First-principles data

Hf3NiN [Cmcm] | the bands' velocities (r2SCAN, with PBEsol's spin-orbit correction) | plasma energy in r2SCAN, with any correction for spin-orbit coupling: 3.19 eV
TiTaOs2 [Fm-3m] | r2SCAN, from the Fermi surface | mean plasma frequency: 4.59 eV